Computed values

Compound, Symmetry, Case, Functional, Remark, Result
monoclinic ZrO₂, P2₁/c, "technetium incorporated on the zirconium sublattice (TcZr), net spin 0 μB at charge +3 and 1 μB at charge +2", DD-r²SCAN, such values missed their lab check, vertical emission energy for radiative electron capture at charge state +3 4.19 eV; vertical optical transition energy for electron ionization at q = +2 5.99 eV
parallel bilayer of MgBr2 on ZrSe2 with its upper layer shifted 5/6 of the cell's long diagonal from AbC CaB stacking, -, "sites lettered from the bottom, anions in capitals, strained to a common lattice, AbC AbC is at 1/3", r²SCAN+rVV10, not checked against measurements, ΔE relative to AbC AbC stacking 41.61 meV per unit cell; van der Waals gap (distance between facing atomic planes) 3.594 angstrom; potential step (top vacuum minus bottom vacuum) 98.8 mV
O vacancy near the interface of HfO2/SiO2 on Si(001) (model 2), -, "2.8 Å into the amorphous SiO2 from interface 3, the second interface of SiO2 with HfO2, at a site bonded to 2 Si, Fermi level at the VBM of Si, against O2 molecules", HSE, one site in one model; the carrier is trapped on other atoms nearby; its rebonding leaves an atom further out short of a bond; the defect moves or rebonds away from this site; not converged with the cell's size; not checked against measurements, defect formation energy E_f for q = +1 7.43 eV
"O vacancy in the interface region of SiO₂ on Si(001), model 2", -, "1.4 Å into the Si from interface 1, total charge 0, reaction: Si-Si + HCl → Si-Cl + H-Si", HISS, one path at one site in one model; may include a change elsewhere in the stack; not checked against measurements, "Ea (forward) 1.66 eV; ETS − EFS 1.65 eV; energy difference between final and initial states, E_f − Ei 0.01 eV"
oxidative addition reaction RhCl₃ + Cl₂ → RhCl₅ in the gas phase, -, -, PW6B95-D3(BJ)//ωB97X-D3(BJ), the same calculation in ωB97M-V missed its lab check on transition metals' reaction enthalpies; a ground state's spin is unsure; the path may end in a higher isomer of the product, enthalpy change of the reaction at 298 K -37.7 kJ mol⁻¹
F at the (11-24)[1-100] symmetric tilt grain boundary in hcp Ru, -, 1.55 solute atoms per nm², GGA-PBEsol, the same calculation in r2SCAN missed its lab check, ΔE_seg of the lowest-energy segregation site vs. the most stable bulk Ru site (negative = favourable) -1.96 eV
HfZrO4, Pc, "C on O's site, on the O site with 2 Hf + 2 Zr neighbours at a mean 2.19 Å, net spin 0 μB at charge +2 and 1 μB at charge +1, in a metastable form at charge +1", HSE, "it has rearranged away from the named sites; one charge is never the lowest (negative U); from an extrapolated curve; such barriers missed their lab check, and real ones can be far lower", classical barrier for electron capture at charge state +2 (configuration-coordinate diagram) 0.02 eV
free-standing (111) slab of polar orthorhombic (Pca21) HfO₂ with 6 cation layers, -, "polar axis c, with 1 × (OH⁻ added on the positive face and H⁺ added on the negative face), doped with 1 La for Hf and 1 interstitial H per 45 Å² cell, dopants in the middle layers", one-shot HSE06 on r²SCAN+rVV10 orbitals and geometries, not checked against measurements; sensitive to the arrangement of H; the k-mesh can miss a band edge, ionisation energy of the positively polarised face 7.28 eV; IP on the negative side of the polarization 6.93 eV; electron affinity χ of the positively poled surface 1.58 eV; electron affinity of the negative polar surface 1.22 eV; calculated E_gap (counting any surface states) 5.70 eV
vapor-phase conversion of RuH₂Cl₂ and AlH₃ into RuH₃Cl and AlH₂Cl by exchange of ligands, -, -, r²SCAN-D4//ωB97X-D3(BJ), "not checked against measurements; a species has a lower, rearranged form; a species is a high-lying singlet, not what would really form", enthalpy change of the reaction at 298 K -21.3 kJ mol⁻¹
wurtzite GaN, P6₃mc, "pair made of silicon incorporated on the gallium sublattice and a gallium vacancy (SiGa–VGa), in its lowest form at each charge", DD-r²SCAN, the spin is unsure; not checked against measurements, (0/−) charge transition level above the VBM 1.79 eV; linear pressure coefficient of ε(0/-1) − E_VBM -1 meV/GPa; pressure coefficient of the depth of the (0/-1) charge transition level below the conduction band edge 39 meV/GPa
amorphous-phase Na₂Si₂O₅, -, "reaction Na-O + NH3 → Na-NH2 + H-O of one molecule with one Na-O bond, at one 2.28 Å bond picked as typical, with the attacked Na bonded to 5 O, and the leaving O to 1 Si and 3 Na at angles of 86°, 99° and 134° to the bond, before the molecule comes", r²SCAN+rVV10, a learned potential made the glass, QTAIM charge of the attacked Na center 0.89 e; atoms-in-molecules (AIM) net charge of the leaving oxygen -1.61 e
the reaction SiH3N(CH3)2* → SiH2N(CH3)2* + H* on Si-terminated IrSi(011) (axes b < a < c) precovered with 3.8 PF3 per nm², -, 1.57 nm² cell, optB88-vdW//rev-vdW-DF2, "the same calculation in rev-vdW-DF2 missed its lab check on clean surfaces' barriers; the layer rearranges into a higher form than its reference, and a lower one may exist; any barrier to entering the layer is left out", transition-state energy referenced to the vapour-phase reactant -0.46 eV
clean Si(001) (2×1) with two atomic layers of Ge on top, -, "reaction SiH4(g) → SiH3* + H* (dissociative adsorption) at the two atoms of one dimer (bare Ge and bare Ge), 2.36 nm² cell", rev-vdW-DF2//r²SCAN+rVV10, not checked against measurements, adsorption energy before reaction (negative if bound) -0.35 eV
amorphous indium gallium zinc oxide with an atomic ratio of In:Ga:Zn = 1:1:4, -, "Ga atom (bonded to 4 O; 3.71 Å from the defect) at an O vacancy (charge 0; the missing O was bonded to 1 Ga and 2 Zn; nearest metals Ga at 1.5 Å, Zn at 1.7 Å, Zn at 2.2 Å, Zn at 3.1 Å and Zn at 3.2 Å)", r²SCAN, such values missed their lab check; a learned potential made the glass, C_Q(⁷¹Ga) 14.7 MHz; EFG asymmetry parameter η 0.83
"aminated m-HfO₂(001) (3.8 μ-NH₂ nm⁻², 3.8 μ-OH nm⁻²)", -, "C atom (bonded to 3 H and C; one of 2 alike) of intact adsorbed iPrOH, coverage 0.95 per nm²", PBEsol ΔSCF on r²SCAN+rVV10 geometries, "not checked against measurements; the surface is metastable, as it has a lower form", "C 1s BE shift relative to C bonded to 3 H and C in isolated gas-phase IPA, 2-atom average -0.50 eV"
wurtzite ZnO(101̄0) hydroxylated to 3.0 terminal and 3.0 bridging OH plus 3.0 adsorbed H₂O per nm², -, "F atom (in C5HF6O2; bonded to C; one of 6 alike) of reacted hexafluoroacetylacetone (enol) (split into C5HF6O2 (on Zn) and H (on O)), coverage 0.75 per nm²", r²SCAN ΔSCF on r²SCAN+rVV10 geometries, "its lab check passed, but had no case like this; other products may be lower", "F 1s core-level binding energy (CLBE, from the surface's pre-adsorption vacuum level, aligned to one measured peak) 693.12 eV"
short-circuited TiN(111)/Al₀.₆₇Sc₀.₃₃N(0001)/TiN(111) capacitor with a wurtzite film and Ti-terminated electrodes, -, "8 cation planes thick, ordered alloy with zigzag chains of the rarer cation, rock-salt TiN strained to fit the film, abrupt single-domain model, with W in place of the metal of the electrode's first plane at its top interface, polarized away from the top interface, at the interface that the polarization points away from", r²SCAN+rVV10, not checked against measurements; the electrode is strained by up to 5.6%; an electrode reconstructed, "interfacial N–W contact density (N in the film, W in the electrode) 25.3 per nm²; shortest distance from a film nitrogen atom to an electrode tungsten atom 2.26 angstrom; ⟨d⟩ of N(film)–W(electrode) contacts 2.33 angstrom; interfacial Al–W contact density (Al in the film, W in the electrode) 14.5 per nm²; shortest distance from a film aluminum atom to an electrode tungsten atom 2.64 angstrom; ⟨d⟩ of Al(film)–W(electrode) contacts 2.85 angstrom"
P21/c HfO₂ with 3.12% of the cations replaced by Ca and 3.12% by Mo, -, "stress-free, one quasi-random Hf30CaMoO64 cell", r²SCAN+rVV10, -, "mean static k value at fixed strain 18.1; smallest principal static relative permittivity, strain-clamped 14.7; intermediate principal static κ at fixed strain 19.0; largest eigenvalue of the static dielectric tensor at fixed strain 20.7"
reaction Sc(MeCp)* → Sc* + (MeCp)* on Sc/Si-terminated ScSi(010) (axes c < a < b), -, -, r²SCAN+rVV10//rev-vdW-DF2, this method puts whole depositions too far uphill, reaction energy with each species adsorbed separately 0.85 eV
reaction CuCl* → Cu* + Cl* on Al-terminated θ-CuAl2(001) precovered with 19.2 H per nm², -, 1.46 nm² cell, harmonic transition-state theory on optB88-vdW//rev-vdW-DF2, "the same calculation in rev-vdW-DF2 missed its lab check on clean surfaces' barriers; the barrier may be too high, as the path starts above the reactants' lowest state; the saddle has no imaginary mode on a rigid slab; the surface itself rearranges; the layer rearranges into a higher form than its reference, and a lower one may exist; the saddle is mainly another motion than the bond's breaking", "log₁₀ of the forward rate constant kf (s⁻¹) at 200 °C 5.6; log₁₀ of the forward rate constant kf (s⁻¹) at 300 °C 6.7; log₁₀ of the forward rate constant kf (s⁻¹) at 400 °C 7.6; log10(reaction probability per collision from the gas) at 300 °C, site blocking by the layer ignored 0.0"
F-43m ZnSe containing 6.9×10²⁰ cm⁻³ of In_Zn defects (3.12% of Zn sites), -, "periodic array of neutral dopants, at the undoped r2SCAN lattice, no spin-orbit coupling", LAK on r²SCAN geometries, not checked against measurements; its carriers are neither clearly free nor bound, total moment μ_tot per dopant 0.93 Bohr magnetons; local magnetization on In 0.24 Bohr magnetons; mag. moment on the atoms bonded to In 0.35 Bohr magnetons
bare Mo(110) substrate, -, "ordered monolayer of the carboxylic acid C12H22O2 (R-COOH → RCOO* + ½ H2, R = undec-10-enyl), 3.58 molecules per nm², 1 per cell", rev-vdW-DF2, "this kind of calculation missed its lab check; such changes were mostly too negative; a carboxylate has bent over, and binds through its carbon too", overlayer-induced change in work function ΔW -0.60 eV
dimerized Ge(100)-(2×1) slab with one Ge–SH and one Ge–H bond per dimer (all Ge–SH on the same side of the row), -, "band of the symmetric C-H stretch of CH3 bonded to N (6 modes per cell) at the reacting site after the step S-H* + Hf(NMe2)4 → S-Hf(NMe2)3* + HNMe2, 1.3 nm² cell", r²SCAN+rVV10, the product may have lower forms, average interatomic distance in the bonds that stretch 1.100 angstrom; longitudinal interatomic force constant (Cartesian IFC) of the bond 27.6 eV/Å²
rutile MgF2, P42/mnm, "Pb on Mg's site, with the pure elements as reservoirs", HSE, not checked against measurements, E_form at the VBM (q = -2) 24.43 eV